r2SCAN predicts that Cu2AlBSe4 [I-4] has an average electron effective mass of 0.16 mₑ.

r2SCAN predicts that NaCl-type sodium bromide (under uniaxial strain of -1% in the [110] direction) has an average electron effective mass of 0.33 mₑ.

HLE17 gives Sn4SSeTe2 [R3m, rhombohedral] an average electron effective mass of 0.23 mₑ.

LDA predicts that CsRb2RhF6 [R-3, rhombohedral] (remark: doubtful) has an average electron effective mass of 2.62 mₑ.